DFT results

Q: What does rev-vdW-DF2 give for the N(CH3)2 adsorbate on Ru(0001)?
A: The shortest interfacial N–Ru bond, adsorbate N to surface Ru is 2.14 angstrom, the longest carbon-hydrogen bond length in the adsorbate is 1.12 angstrom and the intramolecular C–N bond length of the adsorbed species is 1.47 angstrom.